MoPt12Zn3 (P4/mmm, #123) | r²SCAN | mean Bader charge (Mo) 1.31 e | mean Bader charge (Pt) -0.31 e | mean Bader charge (Zn) 0.79 e
S6Sc3Y2 (C2/m, #12) | r²SCAN | mean Bader charge (Y) 1.86 e | mean Bader charge (Sc) 1.73 e | mean Bader charge (S) -1.48 e